Computed values

FrPoF6 (space group R-3m)
functional: r²SCAN
electron effective mass m*: 8.00 m₀

FeMo2O8(O2) (space group P-1)
functional: r2SCAN+rVV10
electron effective mass m*: 18.00 m₀

RbOsV2O8 (space group P-1)
functional: r²SCAN
electron effective mass m*: 1.70 m₀

Ca5SbP2 (space group I4/mcm)
functional: r2SCAN+rVV10
electron effective mass m*: 0.58 m₀

Fr2BiF6 (space group P-3m1)
functional: r²SCAN
electron effective mass m*: 7.30 m₀

Rb4CmF10 (space group P-1)
functional: r²SCAN
electron effective mass m*: 34.00 m₀

Tl2Hg2NiCl8 (space group C2/m)
functional: r2SCAN+U+rVV10
electron effective mass m*: 20.00 m₀

EuCoF6 (space group P-1)
functional: r2SCAN+U
electron effective mass m*: 48.00 m₀